Simulation summary

## ZrSe3 [P21/m], Li substituting for Se (site 2 of 3), 1 in 24
PET-OMat-S+D3(BJ) (machine-learned potential) results
substitution energy: -1.04 eV

## NpNaCO5 [Pmn2_1, No. 31]
HSE06 results
remark: doubtful
theoretical widest gap near the Fermi level: 3.952 eV

## Fr4RbBr5 [Immm], (010) surface, 14.5 Å film
PBEsol results
ionization potential: 5.62 eV

## MoHf2Ti2C5 [R-3m, No. 166], vanadium on the hafnium site, 1 out of 8
HSE06 results
remark: doubtful: it includes the strain energy of another functional's geometry
substitution energy: 1.29 eV